Simulation summary

crystal, space group, method, result
HfTi2CN2, #71, PET-OMat-S (machine-learned potential), Voigt–Reuss–Hill shear modulus 160.5 GPa; VRH Young's modulus 395.7 GPa
Ag2K2SiGeO6, #5, GGA-PBEsol, cell parameter a 6.151 Å; b lattice parameter 11.13 Å; unit cell dimension c 5.187 Å; density 4.621 g/cm3; mean nearest-neighbour (NN) spacing 1.932 Å; angle between the a and c axes of the conventional cell 96.65 °